Calculated properties

1. Bi5SbS4Te5 in Cm, two-dimensional structure, 1L nanosheet: HSE06+D3(BJ) electron effective mass 0.13 electron masses
2. K2HgSeTe in P2_1/m: HISS+SOC electron effective mass 0.23 electron masses
3. BaSrMgS2I2 in I4mm: N12 electron effective mass 0.48 electron masses
4. LaBiO2IBr in Imm2: TASK electron effective mass 0.35 electron masses
5. MgAg2GeSe4 in C2: PBEsol electron effective mass 0.07 electron masses
6. Cs3K2AuAs2 in R-3m: r2SCAN+SOC electron effective mass 0.24 electron masses
7. Ge2N2S in Cmc21: AK13 electron effective mass 0.48 electron masses
8. BaMgO2 in P4/nmm: HISS electron effective mass 0.50 electron masses
9. BeZnTeS in Cm: mTASK electron effective mass 0.38 electron masses
10. MgGa2Te4 in I-42m: r2SCAN+rVV10 electron effective mass 0.14 electron masses
11. LaInZnTe3 in P2_1/m: TM electron effective mass 0.24 electron masses
12. CdMn2Br6 in C2/m: r2SCAN+rVV10 (remark: doubtful) electron effective mass 1.54 electron masses
13. Cs2KRbTe2Se4 in Cm: r2SCAN electron effective mass 0.54 electron masses
14. rhombohedral As2Te3, two-dimensional structure, layer count 2: MS2 electron effective mass 0.06 electron masses
15. BaCaTi2O6 in P4mm: r2SCAN (remark: doubtful) electron effective mass 0.65 electron masses
16. RbSbTe2 in R3m: HISS electron effective mass 0.16 electron masses
17. Ga2TeS in P-3m1, two-dimensional structure, layer count 2: LDA electron effective mass 0.15 electron masses
18. HfSnGe2O8 in Cmmm: vdW-DF3-opt2 electron effective mass 0.28 electron masses
19. Cu2HfS3 in P2_1/m: r2SCAN (remark: doubtful) electron effective mass 0.99 electron masses
20. Be2MgZnGe4N8 in Pm: PBEsol electron effective mass 0.23 electron masses
21. LiZrRhPb in F-43m: PBEsol electron effective mass 2.63 electron masses
22. In2S3 in Cm, two-dimensional structure, layer count 3: TPSS (remark: doubtful) electron effective mass 0.40 electron masses
23. K2TlAgH4 in Imm2: r2SCAN electron effective mass 0.47 electron masses
24. Pb6Te3SeBr4 in P1: PBEsol electron effective mass 0.26 electron masses